First-principles data

compound	symmetry	system	method	total magnetic moment per atom [μB/atom]
CsNdS2	P63/mmc, no. 194	P = 2 GPa	Hartree-Fock	0.75
FeMn4	I4/m, no. 87	keeping the FeNi4 lattice	GGA-PBEsol	0.10
FePt2Cu	P4/mmm	-	HSE06 hybrid DFT	0.98
L10 MnPd	P4/mmm	-0.75% uniaxial strain along [110]	GGA-PBEsol	0.00